At the r2SCAN shifted to the HSE06 gap level, Li3Y3HfS8 (space group R-3m) shows a no(589 nm) of 2.55 and a n (E ∥ c, λ = 589 nm) of 2.38.
At the r2SCAN shifted to the HSE06 gap level, Ag3CuS2 (space group I41/a) shows a no(589 nm) of 3.40 and a n (E ∥ c, λ = 589 nm) of 3.19.
At the r2SCAN+U shifted to the HSE06 gap level, Li2VO2F2 (space group Cm) shows a refractive index (589 nm, nearly ⊥ ab plane) of 1.82, a principal refractive index at 589 nm (9° from a) of 1.99 and a refractive index n along [010] at λ = 589 nm of 1.99.
At the r2SCAN shifted to the HSE06 gap level, Y2W2O9 (space group P21/c) shows a n (λ = 589 nm, E at 41° to c) of 2.17, a refractive index n along [010] at λ = 589 nm of 2.20 and a principal refractive index at 589 nm (23° from a) of 2.29.
According to r2SCAN shifted to the HSE06 gap, AcCrO4Cl (space group C2/m) has a refractive index n along [010] at λ = 589 nm of 1.95, a refractive index n for 589 nm light polarised normal to (001) of 2.07 and an index of refraction for a-polarized light (589 nm) of 2.11.
According to r2SCAN shifted to the HSE06 gap, NaLiTlF5 (space group C2/c) has a n (λ = 589 nm, E at 7° to c) of 1.47, a refractive index n along [010] at λ = 589 nm of 1.48 and a refractive index at 589 nm nearly parallel to a* of 1.51.
At the r2SCAN+rVV10 shifted to the HSE06 gap level, BaS2F10 (space group C2/c) shows a principal refractive index at 589 nm (17° from a) of 1.53, a refractive index n along [010] at λ = 589 nm of 1.57 and a n (λ = 589 nm, E at 35° to c) of 1.63.
At the r2SCAN shifted to the HSE06 gap level, SrGeTeO6 (space group P-31c) shows a no(589 nm) of 1.82 and a n (E ∥ c, λ = 589 nm) of 1.77.
According to r2SCAN+rVV10 shifted to the HSE06 gap, TlPaBr6 (space group C2/m) has a refractive index n along [010] at λ = 589 nm of 2.02, a refractive index (589 nm, nearly ⊥ ab plane) of 2.05 and a principal refractive index at 589 nm (6° from a) of 2.11.
At the r2SCAN shifted to the HSE06 gap level, AgMnS2 (space group P-1) shows an index of refraction at 26° to the b-axis for a wavelength of 589 nm of 2.85, a principal refractive index at 589 nm (13° from a) of 3.80 and a n (λ = 589 nm, E at 20° to c) of 3.57.
At the r2SCAN shifted to the HSE06 gap level, TlPHS3 (space group C2/m) shows a refractive index n along [010] at λ = 589 nm of 2.39, a principal refractive index at 589 nm (17° from a) of 2.46 and a n (λ = 589 nm, E at 33° to c) of 2.63.
At the r2SCAN+rVV10 shifted to the HSE06 gap level, Ba2NdInS5 (space group Cmc21) shows an index of refraction for a-polarized light (589 nm) of 2.50, a refractive index n along [010] at λ = 589 nm of 2.44 and a n (E ∥ c, λ = 589 nm) of 2.47.
At the r2SCAN+rVV10 shifted to the HSE06 gap level, Ac2SiCl2 (space group P-3m1) shows a no(589 nm) of 2.59 and a n (E ∥ c, λ = 589 nm) of 3.30.
At the r2SCAN+rVV10 shifted to the HSE06 gap level, C18H9N5 (space group P-1) shows an index of refraction for a-polarized light (589 nm) of 1.65, a principal refractive index at 589 nm approximately along b* of 2.31 and a n (λ = 589 nm, E at 12° to c) of 3.90.
According to r2SCAN shifted to the HSE06 gap, KNa2LiH4 (space group Cmcm) has an index of refraction for a-polarized light (589 nm) of 1.68, a refractive index n along [010] at λ = 589 nm of 1.69 and a n (E ∥ c, λ = 589 nm) of 1.69.
At the r2SCAN+rVV10 shifted to the HSE06 gap level, (H3O)(H2)Cl·2H2O (space group Cc) shows a n (λ = 589 nm, E at 3° to c) of 1.45, a refractive index n along [010] at λ = 589 nm of 1.48 and a refractive index at 589 nm nearly parallel to a* of 1.49.
At the r2SCAN+U shifted to the HSE06 gap level, SrCrTi(PO4)3 (space group R3c) shows a no(589 nm) of 1.78 and a n (E ∥ c, λ = 589 nm) of 1.82.
At the r2SCAN+U shifted to the HSE06 gap level, MnInGaO4 (space group Imma) shows an index of refraction for a-polarized light (589 nm) of 2.03, a refractive index n along [010] at λ = 589 nm of 2.07 and a n (E ∥ c, λ = 589 nm) of 2.06.
According to r2SCAN+rVV10 shifted to the HSE06 gap, PtGeS3 (space group C2/m) has a principal refractive index at 589 nm (6° from a) of 2.77, a refractive index (589 nm, nearly ⊥ ab plane) of 2.99 and a refractive index n along [010] at λ = 589 nm of 3.06.
At the r2SCAN+rVV10 shifted to the HSE06 gap level, CsNdGeI6 (space group P312) shows a no(589 nm) of 2.24 and a n (E ∥ c, λ = 589 nm) of 2.16.
According to r2SCAN shifted to the HSE06 gap, AgBS2O8 (space group P4/ncc) has a no(589 nm) of 1.68 and a n (E ∥ c, λ = 589 nm) of 1.66.
At the r2SCAN shifted to the HSE06 gap level, CsNaReH9 (space group Pnma) shows an index of refraction for a-polarized light (589 nm) of 1.80, a refractive index n along [010] at λ = 589 nm of 1.79 and a n (E ∥ c, λ = 589 nm) of 1.79.
At the r2SCAN+rVV10 shifted to the HSE06 gap level, TlCuTiTe3 (space group P21/m) shows a refractive index n along [010] at λ = 589 nm of 3.96, a principal refractive index at 589 nm (56° from a) of 4.55 and a n (λ = 589 nm, E at 33° to c) of 4.33.
According to r2SCAN+rVV10 shifted to the HSE06 gap, C13H16N4O2 (space group P21212) has an index of refraction for a-polarized light (589 nm) of 1.77, a refractive index n along [010] at λ = 589 nm of 1.78 and a n (E ∥ c, λ = 589 nm) of 1.70.
At the r2SCAN+rVV10 shifted to the HSE06 gap level, CaPbBr4 (space group C2/m) shows a refractive index at 589 nm nearly parallel to a* of 2.01, a refractive index n along [010] at λ = 589 nm of 2.09 and a n (λ = 589 nm, E at 8° to c) of 2.11.
According to r2SCAN+rVV10 shifted to the HSE06 gap, Y6FeBr10 (space group P-1) has a principal refractive index at 589 nm (16° from a) of 2.55, a n (λ = 589 nm, E at 16° to c) of 2.59 and an index of refraction at 46° to the b-axis for a wavelength of 589 nm of 2.66.
At the r2SCAN+rVV10 shifted to the HSE06 gap level, Cs2PbZn2S4 (space group C2/m) shows a n (λ = 589 nm, E at 31° to c) of 2.39, a refractive index n along [010] at λ = 589 nm of 2.47 and a principal refractive index at 589 nm (11° from a) of 2.52.
At the r2SCAN shifted to the HSE06 gap level, MnScGaS4 (space group Pnma) shows an index of refraction for a-polarized light (589 nm) of 2.70, a refractive index n along [010] at λ = 589 nm of 2.62 and a n (E ∥ c, λ = 589 nm) of 2.75.
At the r2SCAN+rVV10 shifted to the HSE06 gap level, C20H31N8O11V3Zn2 (space group P1) shows a principal refractive index at 589 nm (56° from a) of 1.75, a principal refractive index at 589 nm (37° from a) of 1.81 and a n (λ = 589 nm, E at 24° to c) of 1.88.
According to r2SCAN+rVV10 shifted to the HSE06 gap, Sr8AuAs5 (space group I-4) has a no(589 nm) of 3.89 and a n (E ∥ c, λ = 589 nm) of 3.96.
According to r2SCAN+rVV10 shifted to the HSE06 gap, CdZrBr6 (space group P-31c) has a no(589 nm) of 2.18 and a n (E ∥ c, λ = 589 nm) of 2.13.
At the r2SCAN shifted to the HSE06 gap level, YBiO2S (space group P21/m) shows a refractive index at 589 nm nearly parallel to a* of 2.48, a refractive index n along [010] at λ = 589 nm of 2.49 and a n (λ = 589 nm, E at 9° to c) of 2.64.